Formula; Space group; Theory; Remark; Mixing enthalpy with respect to P6/mmm PdCu4In and P6/mmm NiCu4In [meV/atom]
NiPdCu8In2; #71; PET-OMat-S (machine-learned potential); doubtful: the cell and its end members may not have kept one structure; 1.057